Simulation summary

a-HfO₂ (6.7 OH/nm²), reaction [C4H9O3P]H* + Hf(MeCp)2Me(OMe) → [C4H9O3P]Hf(MeCp)2(OMe)* + CH4 (Hf(MeCp)2Me(OMe) = methoxo(methyl)bis(methylcyclopentadienyl)hafnium) at a full inhibitor layer of butylphosphonic acid (bound by BuPO3H2 + OH* → PC4H10O3* + H2O; 3.3 per nm²), less one molecule per cell,, 1.19 nm² of surface per supercell by ωB97M-V//r2SCAN+rVV10 (remark: not checked against measurements; an unconfirmed saddle; one patch of a glass that a learned potential made) -> saddle-point energy relative to the isolated reactants -0.19 eV, activation barrier from the adsorbed state 1.05 eV
clean TiN(100), reaction imidazole → N2C3H3* + H* (by N-H scission, with the H going to the surface's N), 1.16 nm² of surface per supercell by optB88-vdW//r2SCAN+rVV10 (remark: r2SCAN+rVV10 missed its lab check on barriers) -> saddle-point energy relative to the isolated reactants -0.17 eV
bare Ru(0001), reaction Hf(NO3)4 → HfN4O12* (with its ring open) at a full inhibitor layer of (dimethylamino)trimethylsilane (bound by SiMe3(NMe2) → SiC5H14N* + ½ H2; 1.9 per nm²), 1.57 nm² cell by optB88-vdW//r2SCAN+rVV10 (remark: not checked against measurements; from a constrained structure, not a true saddle; other bonds change too; the inhibitors move aside, over an unknown barrier; the top may be a constrained point on the way into the layer) -> saddle-point energy relative to the isolated reactants -1.56 eV
a-SiO₂ (4.1 OH/nm²), reaction O-[C4H12NSi]* + AlMe2(OiPr) → O-AlMe(OiPr)* + [C4H12NSi]Me (AlMe2(OiPr) = isopropoxodimethylaluminium) at a full inhibitor layer of bis(dimethylamino)dimethylsilane (bound by SiMe2(NMe2)2 + H* → SiC4H12N* + C2H7N; 2.1 per nm²), 1.45 nm² of surface per supercell by ωB97M-V//r2SCAN+rVV10 (remark: not checked against measurements; one patch of a glass that a learned potential made; the slab has a lower form) -> saddle-point energy relative to the isolated reactants 0.56 eV, activation barrier from the adsorbed state 2.03 eV, reaction energy from the separated reactants to the adsorbed products -1.59 eV, ΔEr for non-interacting reactants going to non-interacting products -0.24 eV
organosilicate glass (SiCOH) with one methyl group to three Si (modelled as Si30C10O55H30), reaction Si-CH3 + NH3 → Si-NH2 + CH4 of one molecule with one Si-CH3 bond, at one 1.83 Å bond picked as typical, with the attacked Si bonded to 3 O and 1 C, and the leaving C to 3 H and 1 Si at angles of 109°, 111° and 112° to the bond by r2SCAN on r2SCAN+rVV10 geometries (remark: barely checked against measurements; the glass is a bond-switching model; probably about 0.2 eV too low, to judge by coupled cluster on molecules) -> energy of the activated complex relative to the free gas and the bare glass 2.39 eV, activation energy relative to the molecule's lowest-energy state next to the bond 2.62 eV
a-TiO₂ (4.1 OH/nm²), reaction O-H* + MoO2Cl2 → O-MoO2Cl* + HCl at a full inhibitor layer of acetylacetone (enol) (bound by Hacac + OH* → C5H7O2* + H2O; 2.0 per nm²), less one molecule per cell,, 1.46 nm² of surface per supercell by r2SCAN+rVV10 (remark: not checked against measurements; from a constrained structure, not a true saddle; one patch of a glass that a learned potential made) -> saddle-point energy relative to the isolated reactants -0.41 eV, activation barrier from the adsorbed state 0.72 eV, increase in TS energy caused by the inhibitor, relative to the uninhibited surface, each at its best site 0.46 eV
amorphous Si₃N₄ surface with 4.3 NH₂ nm⁻² and 4.3 NH nm⁻², reaction SiH2I2 → SiH2I* + I*, 1.16 nm² of surface per supercell by optB88-vdW//r2SCAN+rVV10 (remark: r2SCAN+rVV10 missed its lab check on barriers; its edge-sharing tetrahedra may be unusually reactive; one patch of a glass that a learned potential made; the slab has a lower form) -> saddle-point energy relative to the isolated reactants -0.16 eV
bare (111) face of copper, reaction [C6H6N]* + Hf(MeCp)2Me(OMe) → Me* + [C6H6N]Hf(MeCp)2(OMe) (Hf(MeCp)2Me(OMe) = methoxo(methyl)bis(methylcyclopentadienyl)hafnium) at a full inhibitor layer of aniline (bound by aniline → C6H6N* + ½ H2; 5.4 per nm²), less one molecule per cell,, 1.48 nm² of surface per supercell by optB88-vdW//r2SCAN+rVV10 (remark: not checked against measurements; a higher saddle may lie on the way; a surface atom is drawn up, over an unknown barrier; an inhibitor lifts off the surface, over an unknown barrier; from a constrained structure, not a true saddle) -> saddle-point energy relative to the isolated reactants 0.68 eV, activation barrier from the adsorbed state 1.52 eV
a-Al₂O₃ (7.2 OH/nm²), reaction [C6H5O]* + MoCl5 → Cl* + [C6H5O]MoCl4 at a full inhibitor layer of phenol (bound by phenol + OH* → C6H5O* + H2O; 3.6 per nm²), 1.11 nm² of surface per supercell by rev-vdW-DF2//r2SCAN+rVV10 (remark: not checked against measurements; from a constrained structure, not a true saddle; one patch of a glass that a learned potential made; the constraint may raise the top; the products lie above the transition state; the slab has a lower form) -> saddle-point energy relative to the isolated reactants 0.32 eV
Cu₂O(100) with 5.6 bridging OH per 100 Å² (model for the native oxide on copper), reaction O-[C4H12NSi]* + HfCl4 → O-HfCl3* + [C4H12NSi]Cl at a full inhibitor layer of bis(dimethylamino)dimethylsilane (bound by SiMe2(NMe2)2 + H* → SiC4H12N* + C2H7N; 1.4 per nm²), 1.43 nm² of surface per supercell by optB88-vdW//r2SCAN+rVV10 (remark: not checked against measurements) -> saddle-point energy relative to the isolated reactants 0.53 eV, activation barrier from the adsorbed state 1.97 eV, reaction energy from the separated reactants to the adsorbed products -0.96 eV, ΔEr for non-interacting reactants going to non-interacting products -0.02 eV
amorphous LaAlO3, reaction La-O + H2O → La-OH + H-O of one molecule with one La-O bond, lowest found in a search over such bonds by PBE0-D3(BJ) on r2SCAN+rVV10 geometries (remark: barely checked against measurements; a learned potential made the glass; probably about 0.2 eV too low, to judge by coupled cluster on molecules; the search is unsure in glasses with a metal; the molecule may have easier ways to react; the attacked bond doesn't fully break) -> energy of the activated complex relative to the free gas and the bare glass -0.88 eV
H-free a-SiO_xC_y with 9 at.% C (cell composition Si₄₂C₁₀O₆₄), reaction Si-O + NH3 → Si-NH2 + H-O of one molecule with one Si-O bond, attack on Si bonded to 3 O and 1 C, cleaving one typical 1.66 Å bond to O that bridges 2 Si at 129° by r2SCAN on r2SCAN+rVV10 geometries (remark: barely checked against measurements; the glass is a bond-switching model; probably about 0.2 eV too low, to judge by coupled cluster on molecules) -> energy of the activated complex relative to the free gas and the bare glass 1.63 eV
bare (110) face of molybdenum, reaction [C4H9S]* + MoO2(acac)2 → acac* + [C4H9S]MoO2(acac) (MoO2(acac)2 = bis(acetylacetonato)dioxomolybdenum) at a full inhibitor layer of butanethiol (bound by BuSH → C4H9S* + ½ H2; 5.9 per nm²), less one molecule per cell,, 1.54 nm² of surface per supercell by optB88-vdW//r2SCAN+rVV10 (remark: not checked against measurements; from a constrained structure, not a true saddle) -> saddle-point energy relative to the isolated reactants 1.74 eV, activation barrier from the adsorbed state 2.74 eV
hydrogenated amorphous silicon carbonitride (SiCN:H) with 39% H (modelled as Si36N22C28H54), reaction Si-C + HCl → Si-Cl + H-C of one molecule with one Si-C bond, mean over 2 typical bonds by r2SCAN on r2SCAN+rVV10 geometries (remark: barely checked against measurements; the glass is a bond-switching model; probably about 0.2 eV too low, to judge by coupled cluster on molecules; many such bonds gave no path; the molecule may have easier ways to react) -> energy of the activated complex relative to the free gas and the bare glass 2.22 eV, activation energy relative to the molecule's lowest-energy state next to the bond 2.27 eV
bare (0001) face of cobalt, reaction [C6H5N]H* + Ru(EtCp)2 → [C6H5N]Ru(EtCp)* + EtCpH (Ru(EtCp)2 = bis(ethylcyclopentadienyl)ruthenium) at a full inhibitor layer of aniline (bound by aniline → C6H6N* + ½ H2; 2.0 per nm²), 1.47 nm² of surface per supercell by optB88-vdW//r2SCAN+rVV10 (remark: not checked against measurements) -> saddle-point energy relative to the isolated reactants 1.27 eV, activation barrier from the adsorbed state 2.56 eV, reaction energy from the separated reactants to the adsorbed products 1.12 eV, ΔEr for non-interacting reactants going to non-interacting products 0.16 eV
Si₄₄N₆₂H₂₆ model of a-SiN:H with 20% hydrogen content, reaction Si-H + H2 → Si-H + H2 of one molecule with one Si-H bond, minimum encountered when sampling such bonds by PBE0-D3(BJ) on r2SCAN+rVV10 geometries (remark: barely checked against measurements; the glass is a bond-switching model; probably about 0.2 eV too low, to judge by coupled cluster on molecules) -> energy of the activated complex relative to the free gas and the bare glass 1.60 eV
amorphous SiO₂ containing one OH for every six silicon atoms (simulated as Si₃₆O₇₅H₆), reaction Si-O + H2 → Si-H + H-O of one molecule with one Si-O bond, for one 1.63 Å Si–O bond chosen for its low-energy transition state, attacked Si coordinated by 4 O, leaving O by 2 Si, Si–O–Si angle 138° by r2SCAN on r2SCAN+rVV10 geometries (remark: barely checked against measurements; the glass is a bond-switching model; probably about 0.2 eV too low, to judge by coupled cluster on molecules) -> energy of the activated complex relative to the free gas and the bare glass 2.12 eV, activation energy relative to the molecule's lowest-energy state next to the bond 2.15 eV
a-InGaZnO₄ (6.9 OH/nm²), reaction O-H* + MoO2Cl2 → O-MoOCl2(OH)*, 1.16 nm² of surface per supercell by rev-vdW-DF2//r2SCAN+rVV10 (remark: r2SCAN+rVV10 missed its lab check on barriers; a lower path may exist; one patch of a glass that a learned potential made; the slab has a lower form) -> saddle-point energy relative to the isolated reactants -0.89 eV
bare (111) face of platinum, reaction HfCp2Me2 → Hf(C5H5)Me2* + C5H5* (HfCp2Me2 = bis(cyclopentadienyl)dimethylhafnium), 1.07 nm² of surface per supercell by r2SCAN+rVV10 (remark: this method missed its lab check on barriers; a higher saddle may lie on the way; its electronic state is in doubt) -> saddle-point energy relative to the isolated reactants -2.10 eV
methylated silica glass (SiCOH) with three Si atoms for every two methyl groups (simulation cell Si₂₇C₁₈O₄₅H₅₄), reaction Si-CH3 + HCl → Si-Cl + CH4 of one molecule with one Si-CH3 bond, minimum encountered when sampling such bonds by r2SCAN on r2SCAN+rVV10 geometries (remark: barely checked against measurements; the glass is a bond-switching model; probably about 0.2 eV too low, to judge by coupled cluster on molecules) -> energy of the activated complex relative to the free gas and the bare glass 1.49 eV
bare (110) face of tungsten, reaction [C2H3O2]* + Hf(OiPr)4 → OiPr* + [C2H3O2]Hf(OiPr)3* (Hf(OiPr)4 = tetraisopropoxohafnium) at a full inhibitor layer of acetic acid (bound by AcOH → C2H3O2* + ½ H2; 7.4 per nm²), less one molecule per cell,, 1.48 nm² of surface per supercell by rev-vdW-DF2//r2SCAN+rVV10 (remark: not checked against measurements; from a constrained structure, not a true saddle) -> saddle-point energy relative to the isolated reactants 4.14 eV, activation barrier from the adsorbed state 4.78 eV
hydrogenated amorphous silicon, with 10% H (modelled as H12Si108), reaction Si-Si + HF → Si-F + H-Si of one molecule with one Si-Si bond, at one 2.36 Å bond picked as typical, with the attacked Si bonded to 4 Si, and the leaving Si to 4 Si at angles of 88°, 102° and 111° to the bond by r2SCAN+rVV10 (remark: barely checked against measurements; a learned potential made the glass; some cells of the glass have a lower form; probably about 0.2 eV too low, to judge by coupled cluster on molecules; the highest of 2 saddles) -> energy of the activated complex relative to the free gas and the bare glass 1.60 eV